Simulation summary

Formula, Space group, System, Functional, Density of states within about 0.2 eV of the Fermi energy [states/eV per atom], Spin polarisation in the vicinity of the Fermi level [%], Highest spin magnetic moment among all atomic sites [μ_B]
CrV₂S₆, #12, "atomically thin sheet, 1-layer slab", DFT-LDA, 0.715, -5.99, 1.939